Ru at the coincidence interface of Mo(110) with β-Si3N4(0001), one solute atom per 1.05 nm², matched at 15:2 surface cells, rotated by 19.5°, Si3N4 strained by 3.6% and 1.5% by RPBE (remark: the same calculation in r2SCAN missed its lab check; an idealized interface, with no sites tried inside the Si3N4; the fracture surfaces are metastable) → ΔW_sep per solute atom (Rice-Wang), solute on the Mo fracture surface, negative for embrittlement 0.65 eV
F at the Σ9 (114)[1-10] symmetric tilt grain boundary in bcc W, one solute atom per 0.85 nm² by RPBE (remark: only its sign in r2SCAN was checked against measurements) → effect of solute on work of separation, per solute atom, Rice-Wang (positive = cohesion-enhancing, negative = embrittling), without solute rearrangement to other surface sites -4.01 eV